Simulation summary

The (110) surface of HfSiO4 in F-43m (5.8 Å film) was studied in DFT-PBEsol, where its conduction band minimum below the vacuum level equals 3.18 eV.
A two-dimensional (2D) nanosheet of PtNiO4 in C2/m, #12 (1-layer-thick film) was studied in PBE+D3(BJ), where its conduction band minimum below the vacuum level equals 6.79 eV.
Within DFT-PBEsol, In2Hf2O7(010) surface in C2/m, #12 (4.5 Å thin film) is found to have a conduction band minimum below the vacuum level of 4.08 eV.
Within DFT-PBE, a neutral V vacancy in a sheet of ZrV2O6H2 (33-atom cell) (remark: doubtful) is found to have a conduction band minimum below the vacuum level of 5.70 eV.
A two-dimensional (2D) nanosheet of BiGaCS in R3m, #160 (2 monolayers) was studied in PBE+D4 (remark: doubtful), where its conduction band minimum below the vacuum level equals 5.89 eV.
Measurements on CuInS2 (chalcopyrite, I-42d) find an electron affinity of 4.04 eV. Within DFT-PBEsol, the (110) surface of chalcopyrite CuInS2 in I-42d (3.9 Å film) is found to have a conduction band minimum below the vacuum level of 4.02 eV.
The (11-20) surface of Al2PAs in R3m (5.9 Å film) was studied in PW91, where its conduction band minimum below the vacuum level equals 5.15 eV.
Within rev-vdW-DF2, a two-dimensional (2D) nanosheet of h-GaTe (3 monolayers) is found to have a conduction band minimum below the vacuum level of 4.43 eV.
A two-dimensional (2D) nanosheet of GeBi2S2Te2 in R3m, #160 (1-layer-thick film) was studied in DFT-HSE06 (remark: doubtful: the step to a band edge, which was taken from another method's bands, may not hold here), where its conduction band minimum below the vacuum level equals 5.10 eV.
A thin (10-10)-oriented layer of Al5GaN6 (~9 Å thick ({11-20} of the parent hexagonal lattice), outermost Al replaced by In) was studied in optB88-vdW, where its conduction band minimum below the vacuum level equals 4.22 eV.
Within PBE+D4, a two-dimensional (2D) nanosheet of InS in P-6m2, #187 (4 monolayers) is found to have a conduction band minimum below the vacuum level of 4.78 eV.
InGaSb2(100) surface in Pmn21, #31 (8.8 Å thin film) was studied in DFT-r2SCAN, where its conduction band minimum below the vacuum level equals 3.76 eV.
When In2O3 (Ia-3) is measured, the electron affinity is 4.45 eV. In2O3(001) surface in C2/m, #12 (19.8 Å thin film) was studied in vdW-DF2, where its conduction band minimum below the vacuum level equals 6.06 eV.
A (110) film of ZnSe (about 8 Å thick, with Te for the outermost Se) was studied in PBEsol+D3(BJ), where its conduction band minimum below the vacuum level equals 3.37 eV.
Within DFT-r2SCAN, ilmenite-type MgSiO3(0001) surface (18.3 Å thin film) is found to have a conduction band minimum below the vacuum level of 0.61 eV.
Within DFT-PBEsol, Cd2As3I(001) surface in C2/c, #15 (7.8 Å thin film) is found to have a conduction band minimum below the vacuum level of 4.40 eV.